transition-state theory on rev-vdW-DF2//r2SCAN+rVV10 (no better than guessing on published processes) gives the initial uptake of tetrakis(dimethylamido)hafnium after the inhibitor trimethoxy(phenyl)silane (100 Pa; a full layer wherever it stays) on W(110) (clean) vs. a-HfO₂ (6.7 OH nm⁻²) (precursor at 10 Pa) (remark: this method missed its lab check on sticking probabilities; first steps on ideal surfaces, not a film's selectivity; one patch of a glass that a learned potential made; the limits are for a further step that takes 1 s or no time; this approach missed its lab check on selectivity; uptake on HfO2 is rough; uptake on W(110) may be too high) a lower bound on the base-10 logarithm of the uptake rate on W(110) relative to HfO₂ at 150 °C of 14.9, a lower bound on the base-10 logarithm of the uptake rate on W(110) relative to HfO₂ at 250 °C of 12.2, a lower bound on the base-10 logarithm of the uptake rate on W(110) relative to HfO₂ at 350 °C of 10.3, an upper limit of log10 of the uptake rate on W(110) over that on HfO₂ at 150 °C of 27.9, an upper limit of log10 of the uptake rate on W(110) over that on HfO₂ at 250 °C of 25.2 and an upper limit of log10 of the uptake rate on W(110) over that on HfO₂ at 350 °C of 23.4.

rev-vdW-DF2 on r2SCAN+rVV10 geometries gives Bi (single atom) / free-standing pristine 1L 1T-TiS₂ (remark: the same calculation in r2SCAN+rVV10 missed its lab check) a binding energy at the most stable site, relative to the free atom (positive = bound) of 1.75 eV and a transition-state energy for penetration relative to the free atom of 1.79 eV.